An ordered monolayer of the sulfonic acid C12H26O3S (R-SO3H → RSO3* + H*, R = dodecyl, H* on a surface anion) on bare (10-10)-oriented GaN surface (4.06 molecules/nm², 2 per cell) was studied in rev-vdW-DF2, where its gauche defect count of the molecular tails equals 0 per cell, its mean number of surface anchoring bonds equals 1.5 per molecule and its bond length ⟨r(O_mol–Ga_surf)⟩ equals 1.97 Å.
An ordered monolayer of the thiol C8H18S (R-SH → RS* + ½ H2, R = octyl) on pristine (111) facet of Pd (3.81 molecules/nm², 1 per cell) was studied in rev-vdW-DF2 (remark: r2SCAN+rVV10's magnetism here may be an artefact), where its gauche defect count of the molecular tails equals 0 per cell, its mean number of surface anchoring bonds equals 3 per molecule and its bond length ⟨r(S_mol–Pd_surf)⟩ equals 2.43 Å.
Within rev-vdW-DF2, an ordered monolayer of the carboxylic acid C7H5F9O2 (R-COOH → RCOO* + ½ H2, R = 1H,1H,2H,2H-perfluorohexyl) on pristine (110) facet of Ta (3.72 molecules/nm², 2 per cell) (remark: a carboxylate has bent over, and binds through its carbon too) is found to have a gauche defect count of the molecular tails of 0 per cell, a mean number of surface anchoring bonds of 7.5 per molecule, a bond length ⟨r(O_mol–Ta_surf)⟩ of 2.18 Å and a bond length ⟨r(C_mol–Ta_surf)⟩ of 2.53 Å.
Within rev-vdW-DF2, an ordered monolayer of the phosphonic acid C18H39O3P (R-PO(OH)2 → RPO3H* + ½ H2, R = octadecyl) on bare Cu(110) (3.19 molecules per nm², 2 per cell) is found to have a gauche defect count of the molecular tails of 0 per cell, a mean number of surface anchoring bonds of 3 per molecule and a bond length ⟨r(O_mol–Cu_surf)⟩ of 2.08 Å.
An ordered monolayer of the carboxylic acid C13H26O2 (R-COOH → RCOO* + ½ H2, R = dodecyl) on pristine (111) facet of Al (4.84 molecules/nm², 1 per cell) was studied in rev-vdW-DF2, where its gauche defect count of the molecular tails equals 0 per cell, its mean number of surface anchoring bonds equals 2 per molecule and its bond length ⟨r(O_mol–Al_surf)⟩ equals 1.92 Å.
An ordered monolayer of the carboxylic acid C5H10O2 (R-COOH → RCOO* + ½ H2, R = butyl) on bare (100)-oriented TiC surface (3.57 molecules/nm², 1 per cell) was studied in rev-vdW-DF2, where its gauche defect count of the molecular tails equals 0 per cell, its mean number of surface anchoring bonds equals 2 per molecule and its bond length ⟨r(O_mol–Ti_surf)⟩ equals 2.06 Å.
An ordered monolayer of the phosphonic acid C10H6F17O3P (R-PO(OH)2 → RPO3* + H2, R = 1H,1H,2H,2H-perfluorodecyl) on pristine (111) facet of Rh (3.22 molecules/nm², 2 per cell) was studied in rev-vdW-DF2, where its gauche defect count of the molecular tails equals 0 per cell, its mean number of surface anchoring bonds equals 3 per molecule and its bond length ⟨r(O_mol–Rh_surf)⟩ equals 2.05 Å.
Within rev-vdW-DF2, an ordered monolayer of the thiol C10H5F17S (R-SH → RS* + ½ H2, R = 1H,1H,2H,2H-perfluorodecyl) on pristine (111) facet of Ni (2.4 molecules/nm², 1 per cell) is found to have a gauche defect count of the molecular tails of 0 per cell, a mean number of surface anchoring bonds of 3 per molecule and a bond length ⟨r(S_mol–Ni_surf)⟩ of 2.18 Å.